Calculated properties

Calculations on SnSc4C2As [P-6m2] with r2SCAN yield a reflectivity at 450 nm of 43 %, a reflectivity at 550 nm of 57 %, a reflectivity at 633 nm of 52 % and a reflectivity at 650 nm of 51 %.

With r2SCAN, we obtain for Zn13Na [Fm-3c] a reflectivity at 450 nm of 72 %, a reflectivity at 550 nm of 70 %, a reflectivity at 633 nm of 72 % and a reflectivity at 650 nm of 73 %.

Calculations on Cu2YGe2 [I4/mmm] with r2SCAN yield a reflectivity at 450 nm of 49 %, a reflectivity at 550 nm of 47 %, a reflectivity at 633 nm of 50 % and a reflectivity at 650 nm of 51 %.

Calculations on MoTi4C5 [R-3m] with r2SCAN yield a reflectivity at 450 nm of 47 %, a reflectivity at 550 nm of 44 %, a reflectivity at 633 nm of 42 % and a reflectivity at 650 nm of 42 %.

With r2SCAN, we obtain for In2Pd4Ca3 [C2/m] a reflectivity at 450 nm of 47 %, a reflectivity at 550 nm of 55 %, a reflectivity at 633 nm of 58 % and a reflectivity at 650 nm of 58 %.

With r2SCAN, we obtain for Ga3AuZr2 [Cm] a reflectivity at 450 nm of 50 %, a reflectivity at 550 nm of 50 %, a reflectivity at 633 nm of 49 % and a reflectivity at 650 nm of 50 %.

With r2SCAN, we obtain for SnGa6In8 [R-3] a reflectivity at 450 nm of 85 %, a reflectivity at 550 nm of 85 %, a reflectivity at 633 nm of 85 % and a reflectivity at 650 nm of 85 %.

With r2SCAN, we obtain for Pd2Mg5Ca [Immm] a reflectivity at 450 nm of 70 %, a reflectivity at 550 nm of 79 %, a reflectivity at 633 nm of 82 % and a reflectivity at 650 nm of 83 %.

Calculations on Sn3Rh2Y3 [P-62m] with r2SCAN yield a reflectivity at 450 nm of 46 %, a reflectivity at 550 nm of 53 %, a reflectivity at 633 nm of 56 % and a reflectivity at 650 nm of 56 %.

With r2SCAN, we obtain for BaPdCuGa2 [P4/nmm] a reflectivity at 450 nm of 55 %, a reflectivity at 550 nm of 63 %, a reflectivity at 633 nm of 71 % and a reflectivity at 650 nm of 72 %.

With r2SCAN, we obtain for Ti4C2SbS [P-6m2] a reflectivity at 450 nm of 38 %, a reflectivity at 550 nm of 52 %, a reflectivity at 633 nm of 56 % and a reflectivity at 650 nm of 56 %.

With r2SCAN+rVV10, we obtain for Y4SiSbSe2 [P2/m] a reflectivity at 450 nm of 33 %, a reflectivity at 550 nm of 34 %, a reflectivity at 633 nm of 36 % and a reflectivity at 650 nm of 36 %.

Calculations on NiSiAsP2 [Cm] with r2SCAN yield a reflectivity at 450 nm of 44 %, a reflectivity at 550 nm of 45 %, a reflectivity at 633 nm of 42 % and a reflectivity at 650 nm of 41 %.

With r2SCAN, we obtain for AgPt4La2Ge3 [P-4m2] a reflectivity at 450 nm of 45 %, a reflectivity at 550 nm of 44 %, a reflectivity at 633 nm of 49 % and a reflectivity at 650 nm of 50 %.

Calculations on ZnPtRhFe [F-43m] with r2SCAN yield a reflectivity at 450 nm of 59 %, a reflectivity at 550 nm of 55 %, a reflectivity at 633 nm of 53 % and a reflectivity at 650 nm of 54 %.

With r2SCAN+rVV10, we obtain for PdCa3Sr [Pmn2_1] a reflectivity at 450 nm of 60 %, a reflectivity at 550 nm of 71 %, a reflectivity at 633 nm of 75 % and a reflectivity at 650 nm of 76 %.

With r2SCAN, we obtain for PdCaBa2O6 [Fm-3m] a reflectivity at 450 nm of 15 %, a reflectivity at 550 nm of 12 %, a reflectivity at 633 nm of 5 % and a reflectivity at 650 nm of 4 %.

Calculations on InZr3Hf4 [Immm] with r2SCAN yield a reflectivity at 450 nm of 49 %, a reflectivity at 550 nm of 60 %, a reflectivity at 633 nm of 59 % and a reflectivity at 650 nm of 59 %.

Calculations on RuMn4Ta5 [P4/mmm] with r2SCAN yield a reflectivity at 450 nm of 58 %, a reflectivity at 550 nm of 58 %, a reflectivity at 633 nm of 57 % and a reflectivity at 650 nm of 57 %.

Calculations on TaPd5P [P4/mmm] with r2SCAN yield a reflectivity at 450 nm of 49 %, a reflectivity at 550 nm of 56 %, a reflectivity at 633 nm of 61 % and a reflectivity at 650 nm of 60 %.

Calculations on Y8SiP3Se4 [R-3m] with r2SCAN yield a reflectivity at 450 nm of 28 %, a reflectivity at 550 nm of 25 %, a reflectivity at 633 nm of 26 % and a reflectivity at 650 nm of 26 %.

With r2SCAN, we obtain for CaMgInGa [F-43m] a reflectivity at 450 nm of 48 %, a reflectivity at 550 nm of 79 %, a reflectivity at 633 nm of 84 % and a reflectivity at 650 nm of 85 %.

Calculations on Pd4CuSn [C2/m] with r2SCAN yield a reflectivity at 450 nm of 52 %, a reflectivity at 550 nm of 58 %, a reflectivity at 633 nm of 62 % and a reflectivity at 650 nm of 63 %.

With r2SCAN, we obtain for Zn5Au4La2 [Fmmm] a reflectivity at 450 nm of 51 %, a reflectivity at 550 nm of 55 %, a reflectivity at 633 nm of 56 % and a reflectivity at 650 nm of 56 %.